First-principles data

amorphous InGaZnO4 (cooled at 3 K/ps), O atom (bonded to 2 In and 1 Ga; 3.74 Å from the defect) at interstitial H (charge +1; as a hydroxyl; nearest metals In at 2.3 Å, Zn at 2.4 Å, Zn at 2.4 Å, Ga at 2.7 Å and In at 2.8 Å) / DFT-r2SCAN (remark: such values missed their lab check; a learned potential made the glass; includes a lasting rearrangement of the glass) / quadrupole coupling C_Q of ¹⁷O: 3.97 MHz / field-gradient asymmetry η: 0.39